- ordered GeSe0.25S0.75 [No. 2], F interstitial (F_i), ordered alloy, chemical potentials referenced to the elemental phases: HSE06 hybrid DFT (remark: a lower state may be missing; not checked against measurements) defect formation energy with E_F halfway between the VBM and CBM -2.22 eV, preferred defect charge q with the electron chemical potential at mid-gap 1 e, energy of formation for net charge +1 with the electron chemical potential at the VBM -3.04 eV, energy of formation for net charge -1 with the electron chemical potential at the VBM -1.02 eV
- MgAl2O4 spinel [Fd-3m], interstitial Zn, with the pure elements as reservoirs: rev-vdW-DF2 with HSE06 band edges (remark: a lower state may be missing; not checked against measurements) defect formation energy with E_F halfway between the VBM and CBM 3.99 eV, preferred defect charge q with the electron chemical potential at mid-gap 2 e